[DFT-r2SCAN] phe-BeN₄P₂: aa component of the lattice thermal conductivity tensor at room temperature (BTE with r2SCAN force constants) = 79.39 W/m-K, κL along b at room temperature (r2SCAN, phonon BTE) = 79.39 W/m-K, lattice thermal conductivity along the c axis at room temperature (BTE, r2SCAN) = 124.59 W/m-K, phonon MFP at 50% of cumulative κL at room temperature from the Boltzmann transport equation with r2SCAN = 427.8 nm, isotope-pure κph at room temperature, averaged over directions (BTE, r2SCAN) = 94.57 W/m-K, Γ_4ph/Γ_total of heat-carrying phonons at room temperature (r2SCAN, BTE) = 1.4 %
[DFT-HSE06] AgHg₂InSe₄ (space group I4̄2m), temperature: 300: relative contribution of four-phonon processes to the scattering of heat-carrying modes at room temperature, from the Boltzmann transport equation with HSE06 = 42.3 %, phonon mean free path at 50% cumulative lattice thermal conductivity at room temperature (BTE, HSE06) = 29.9 nm
[the bands' velocities (r2SCAN, with PBEsol's spin-orbit correction)] Ru₄Sc₃Ta (space group Im3̄m), spin-orbit: if heavy: plasma frequency (r2SCAN, with any SOC correction) = 6.09 eV
[linear response in r2SCAN] GaGe₃Ti₂ (space group Amm2): EPC constant λ (r2SCAN, SOC-corrected where applicable) = 0.22